{"compound": "AlGa3P2As2", "space_group": "Fmm2", "method": "PBE", "alloy formation enthalpy from the P-4m2 parent compounds Al2PAs and Ga2PAs [meV atom⁻¹]": 2.525}